Calculated properties

amorphous Ta₂N with one added Mo atom, initial guess: largest voids, structure relaxed, mean across sites by DFT (r2SCAN) (remark: not checked against measurements; a learned potential made the glass) -> solution energy (against bulk Mo) 0.58 eV
tetragonal Mo₂N [I4₁/amd, tetragonal], N-site Si (SiN) by RPBE on r2SCAN geometries (remark: not checked against measurements; the host's order may not be its lowest; the perfect host can distort, which makes this less sure; the ideal crystal is unstable in this method) -> solution energy (against bulk Si and N2) 3.28 eV
cubic PtAl₂ [Fm-3m, cubic], F in an interstitial position (Fᵢ), most stable position, F coordination: 2 Al + 1 Pt, F precursor: HF, by-product: H₂ by PBEsol on rescaled r2SCAN geometries (remark: not checked against measurements; a lower, broken-up form of the interstitial isn't counted) -> solution energy (without zero-point energy) 1.33 eV, solution energy (with zero-point energy from r2SCAN) 1.27 eV
cubic Al₃Sc [Pm-3m, cubic], Al-site Ti (TiAl) by PBEsol on r2SCAN geometries (remark: not checked against measurements) -> solution energy (against bulk Ti and bulk Al) 0.75 eV
trigonal W₂C [P-31m, trigonal], W-site Co (CoW) by DFT (r2SCAN) (remark: not checked against measurements) -> solution energy (against bulk Co and bulk W) 0.75 eV
cubic NiAl [Pm-3m, cubic], Ni-site Ga (GaNi), rich limits from the elemental reference phases or the onset of spontaneous vacancy formation, neglecting secondary compound phases by PBEsol on r2SCAN geometries (remark: not checked against measurements) -> solution energy (Ni-rich, Ga from bulk Ga) 1.76 eV, solution energy (Al-rich, Ga from bulk Ga) 0.64 eV
amorphous Ti₃₅Al₁₅N₅₀ with one added W atom, initial guess: largest voids, structure relaxed, mean across sites by PBEsol on r2SCAN geometries (remark: not checked against measurements; a learned potential made the glass) -> solution energy (against bulk W) 1.15 eV
cubic W [Im-3m, cubic], one chlorine atom captured by a single vacancy, chlorine uptake from HCl with H₂ evolution, at a site bordered by 9 W, counting the cost of creating the vacancy by r2SCAN+rVV10 on rescaled r2SCAN geometries (remark: not checked against measurements) -> solution energy (without zero-point energy) 5.33 eV, solution energy (with zero-point energy from r2SCAN) 5.32 eV